With HSE06, we obtain for N on O's site near the interface of amorphous HfO2 on amorphous InGaZn4O7 (2.7 Å into the amorphous InGaZn4O7 from interface 1) (remark: one site in one model; the glass itself may hold the carrier; includes a wider rearrangement of the stack; this method missed its lab check) a (+2/0) charge transition level above the VBM of amorphous InGaZn<sub>4</sub>O<sub>7</sub> of 1.83 eV.
Calculations on defect complex of an oxygen vacancy and an added nitrogen atom near the a-Al<sub>2</sub>O<sub>3</sub>/a-InGaZn<sub>4</sub>O<sub>7</sub> heterointerface (0.2 Å into the amorphous InGaZn4O7 from interface 2) with r²SCAN (remark: one site in one model; a metastable level in HSE06; the glass itself may hold the carrier; the same calculation in HSE06 missed its lab check) yield a (0/-1) charge transition level above the VBM of amorphous InGaZn<sub>4</sub>O<sub>7</sub> of 0.87 eV.